Simulation summary

Within r2SCAN+rVV10, Cs$_6$OCl$_4$ (space group R$\bar{3}$c) is found to have a compression modulus of 16 GPa.
Within r2SCAN, Y$_6$BiAs$_2$P$_3$ (space group C2/m) is found to have a bare intraband plasma frequency ħω_p of 1.85 eV, a minimum Drude plasma frequency over polarization directions of 1.79 eV, a lowest plasmon energy of 16.07 eV, a solar absorptivity of the opaque material of 63 %, a VLT (10 nm film) of 41 % and a hyperbolic bandwidth of 0.00 eV.
Within r2SCAN + spin-orbit coupling, BiCuO$_2$ (space group P6$_3$/mmc) is found to have a valence-band spin splitting Δ$_v$ of 0.00 meV, an α (VB spin splitting) of 0.00 eV Å, a conduction-band spin splitting of 0.00 meV and a spin-splitting parameter α of the conduction band of 0.00 eV Å.
MgNbCoIr (space group F$\bar{4}$3m) was studied in r2SCAN, where its spectral reflectance R(λ) at 450 nm equals 58 %, its spectral reflectance R(λ) at 550 nm equals 52 %, its spectral reflectance R(λ) at 633 nm equals 51 % and its spectral reflectance R(λ) at 650 nm equals 51 %.